Computed values

formula; space group; case; theory; remark; result
La₂FeAlO₆; I4/m, #87; neutral La vacancy, 40-site supercell; PBEsol+SOC; "not the ground state; doubtful"; "net spin magnetization integrated over the cell 7.085 μB; largest local spin magnetic moment μ_spin 1.504 μB; largest single-atom μ_orb (magnitude) 0.075 μB"
YScCSe (112̄0); R3m, #160; thickness t = 3.6 Å; GW (G0W0 from r2SCAN); -; calculated direct gap Eg,dir 2.458 eV
BaRh2Ge2; I4/mmm; (101) surface, 7.9 Å film; PET-OMAD-S (machine-learned potential); -; surface energy γ 1.1 J m⁻²
Mg₂RuIn (0001); P6₃/mmc, #194; thickness t = 4.2 Å; rev-vdW-DF2; doubtful: it includes the strain energy of another functional's geometry; surface energy γ 1.1 J m⁻²
TaPt₂SSe₅; P3m1, #156; neutral Ta interstitial, 36-atom supercell, elemental reference states; HSE06+D3(BJ); doubtful: it includes the strain energy of another functional's geometry; formation enthalpy 0.3 eV
YLuCl₂Br₄; C2, #5; -; HSE06+D3(BJ); -; calculated band gap 5.2 eV
MoO2; -; (111) film, about 8 Å thick; DFT-HSE06; -; conduction band minimum below the vacuum level 3.6 eV
SnGe₄SiN₈; I4̄, #82; Al-on-Ge substitution, 1 out of 8; r2SCAN0; -; "calculated HOMO-LUMO gap 2.437 eV; net spin magnetization integrated over the cell 1 μB; largest local spin magnetic moment μ_spin 0.643 μB"
HfTi₇Mo₆; Pm, #6; -; PET-MAD-S 1.6 (machine-learned potential); -; formation energy per atom -0.1 eV atom⁻¹
Rh₃Pt₅; C2, #5; -; DFT-HSE06; -; density of electronic states g(E) within roughly 0.4 eV on either side of the Fermi level 1.164 states/eV per atom
YInI6; -; neutral I vacancy in a sheet, 32-atom cell; WC; -; conduction band minimum below the vacuum level 4.7 eV
CeNiSb₂ (101); P4/nmm, #129; thickness t = 11.8 Å; DFT-PBEsol; -; calculated band gap 0.0 eV
SrTiNiAs₂; I4̄m2, #119; -; DFT-r2SCAN; -; density of electronic states g(E) within roughly 0.2 eV on either side of the Fermi level 0.181 states/eV per atom
β-Bi₂Ti₄O₁₁; -; In-on-Ti substitution (site 2 of 2), 1 out of 8; AM05; doubtful: it includes the strain energy of another functional's geometry; substitutional energy 6.5 eV
K₂TlPO₄ (100); Imm2, #44; thickness t = 11.3 Å; DFT-r2SCAN; -; surface energy γ 0.4 J m⁻²
Hf3Ti2Se10; -; sheet; TM; -; vacuum work function 5.3 eV
FePdMnNi; C2/m; -; DFT-HSE06; -; "density of electronic states g(E) within roughly 0.4 eV on either side of the Fermi level 0.350 states/eV per atom; spin polarisation of the electronic states near the Fermi level -25.80 %; largest local spin magnetic moment μ_spin 3.818 μB"
Y₂PtSi₃; P6/mmm, #191; Zr-on-Y substitution (next to 12 Si), 1 out of 8; DFT (LDA); -; density of electronic states g(E) within roughly 0.4 eV on either side of the Fermi level 0.332 states/eV per atom
Ba₂SrIn; P4mm, #99; neutral C interstitial, 32-site supercell; DFT-r2SCAN; -; maximum displacement of a host atom from its unrelaxed position 0.317 Å
TaRh2Al; P4/mmm; -; PBEsol+DMFT; -; "maximum long-time d-shell magnetic moment in the paramagnetic phase 0.060 μB; largest unscreened (instantaneous) d-shell local moment 1.184 μB; mass enhancement factor 1.041"
LaO₃; Cmcm, #63; -; DFT-PBEsol; -; atomic volume 13 Å3/atom
cementite-type Cr₃C (001); -; thickness t = 11.2 Å; DFT-HSE06; -; calculated band gap 0.0 eV
PdAuSnSb (112̄0); P3m1, #156; thickness t = 8.4 Å; DFT-r2SCAN; -; surface energy γ 0.7 J m⁻²
Hf3TaFe4; P4/mmm; (110) surface, 4.3 Å film; DFT-r2SCAN; -; surface energy γ 2.2 J m⁻²